{"formula": "chalcopyrite CuGaSe2", "sg": "I-42d", "case": "Mn on Cu's site, in the growth that favours it most", "xc": "r2SCAN with HSE06 band edges", "remark": "further charges may be stable", "formation energy with the Fermi level at midgap [eV]": 0.36}
{"formula": "hafnium titanate (HfTiO4)", "sg": "I41/a, tetragonal", "case": "hafnium-site aluminum (AlHf), growth conditions most conducive to defect formation", "xc": "r2SCAN with HSE06 band edges", "formation energy with the Fermi level at midgap [eV]": 0.98}
{"formula": "barium pentatitanate (BaTi5O11)", "sg": "P21/c, monoclinic", "case": "oxygen-site chlorine (ClO), site 4e, (x, y, z) = (0.3, 0.59, 0.23), μ limit with the lowest defect E_form", "xc": "r2SCAN with HSE06 band edges", "remark": "further charges may be stable", "formation energy with the Fermi level at midgap [eV]": 0.48}
{"formula": "γ-TeO2", "sg": "P212121", "case": "Fe on Te's site, in the growth that favours it most", "xc": "r2SCAN with HSE06 band edges", "formation energy with the Fermi level at midgap [eV]": 1.24}
{"formula": "CdO5Zn4", "sg": "I-4m2, tetragonal", "case": "oxygen vacancy (VO), 4f (0, 0.5, 0.06), growth limit minimizing the defect's ΔH_f", "xc": "r2SCAN with HSE06 band edges", "remark": "further charges may be stable", "formation energy with the Fermi level at midgap [eV]": 0.11}
{"formula": "AlInN2", "sg": "Pmc21, orthorhombic", "case": "indium-site manganese (MnIn), reservoirs: phases into which the host would decompose", "xc": "r2SCAN with HSE06 band edges", "formation energy with the Fermi level at midgap [eV]": 1.07}
{"formula": "gallium orthoniobate (GaNbO4)", "sg": "C2/m, monoclinic", "case": "niobium-site titanium (TiNb), growth conditions most conducive to defect formation", "xc": "r2SCAN with HSE06 band edges", "formation energy with the Fermi level at midgap [eV]": 0.72}
{"formula": "Mg6SnO8", "sg": "Fm-3m", "case": "Al on Sn's site, in the growth that favours it most", "xc": "r2SCAN with HSE06 band edges", "remark": "further charges may be stable; The perfect crystal gains by a distortion that a defect or a carrier set off in another calculation, so it is probably unstable at 0 K, and these numbers are for the undistorted form", "formation energy with the Fermi level at midgap [eV]": -0.39}
{"formula": "Ba3O7Ti2", "sg": "Fmm2, orthorhombic", "case": "barium-site lanthanum (LaBa), 4a site at x = 0, y = 0, z = 0, growth conditions giving the lowest defect formation energy", "xc": "r2SCAN with HSE06 band edges", "remark": "further charges may be stable", "formation energy with the Fermi level at midgap [eV]": -1.46}
{"formula": "Pb2Ti3O8", "sg": "C2/m", "case": "Nb on Ti's site, site 4h at 0 0.26 0.5, in the growth that favours it most", "xc": "r2SCAN+rVV10 with HSE06 band edges", "formation energy with the Fermi level at midgap [eV]": -0.19}
{"formula": "rhombohedral samarium oxide fluoride", "case": "samarium interstitial (Sm_i), growth conditions most conducive to defect formation", "xc": "r2SCAN with HSE06 band edges", "formation energy with the Fermi level at midgap [eV]": 1.20}
{"formula": "Hf3N2O3", "sg": "Cmcm, orthorhombic", "case": "nitrogen on the oxygen site (NO), Wyckoff 4c, x = 0, y = 0.75, z = 0.25, in the chemical potential limit that most favors the defect", "xc": "r2SCAN with HSE06 band edges", "remark": "further charges may be stable", "formation energy with the Fermi level at midgap [eV]": 0.08}
{"formula": "niobium oxide trifluoride (NbOF3)", "sg": "Cmcm, orthorhombic", "case": "niobium-site titanium (TiNb), growth conditions most conducive to defect formation", "xc": "r2SCAN+rVV10 with HSE06 band edges", "remark": "further charges may be stable", "formation energy with the Fermi level at midgap [eV]": 1.59}
{"formula": "CaSc2O4", "sg": "Cmcm", "case": "interstitial Sc, in the growth that favours it most", "xc": "r2SCAN with HSE06 band edges", "remark": "further charges may be stable", "formation energy with the Fermi level at midgap [eV]": -1.36}
{"formula": "GaIn3O6", "sg": "R-3, rhombohedral", "case": "gallium on the indium site (GaIn), growth conditions most conducive to defect formation", "xc": "r2SCAN with HSE06 band edges", "formation energy with the Fermi level at midgap [eV]": 0.57}
{"formula": "distrontium divanadate (Sr2V2O7)", "sg": "C2/m, monoclinic", "case": "vanadium-site molybdenum (Mo_V), growth conditions most conducive to defect formation", "xc": "r2SCAN with HSE06 band edges", "formation energy with the Fermi level at midgap [eV]": 0.63}